formula, space group, theory, result
Ti2Mn6Ca7SrO22, P1, r2SCAN+U, states at the Fermi level 0.044 per eV per atom
ZrCoCu, Cmcm, r²SCAN, quadrupole coupling size (Co) 16.5 MHz; highest NQR line (Co) 3.44 MHz; field gradient Vzz (Cu) 4.46 ×10²¹ V/m²; field gradient's asymmetry (Cu) 0.10; quadrupole coupling size (Cu) 23.7 MHz; highest NQR line (Cu) 11.9 MHz
V4Bi3LaO16, C222, HSE06, computed band gap 4.00 eV
VPd14Al, P4/mmm, r²SCAN, states at the Fermi level 1.08 per eV per atom
Mg4RhCu, I422, r²SCAN, field gradient Vzz (Mg) -2.52 ×10²¹ V/m²; field gradient's asymmetry (Mg) 0.37; quadrupole coupling size (Mg) 12.1 MHz; highest NQR line (Mg) 3.54 MHz; field gradient Vzz (Rh) -7.71 ×10²¹ V/m²; field gradient's asymmetry (Rh) 0.00
Ti3Fe2Cu, P4/mmm, r²SCAN, net magnetic moment 0.03 μB per atom
Ag5Pt, Cm, r²SCAN, bulk modulus 124 GPa
WFe4Ni, F-43m, r²SCAN, states at the Fermi level per eV per atom of its element (W 5d) 0.64; states at the Fermi level per eV per atom of its element (Fe 3d) 0.81; states at the Fermi level per eV per atom of its element (Ni 3d) 0.93
Ag3K4O6, C2/m, HSE06, computed least direct gap 1.04 eV
In2TlKCl8, I-4, r2SCAN+rVV10, mean Bader basin volume (K) 20.8 Å³; mean Bader basin volume (Tl) 29.9 Å³; mean Bader basin volume (In) 16.0 Å³; mean Bader basin volume (Cl) 33.1 Å³
Ir6Rh3Cr, P2_1/m, r²SCAN, states at Fermi level with spin-orbit coupling 0.92 per eV per atom; cohesive energy with spin-orbit coupling 5.85 eV/atom
ZnMg2K3F9, P-3m1, r²SCAN, energy above hull 1 meV/atom; cohesive energy 4.35 eV/atom; density 3.47 g/cm³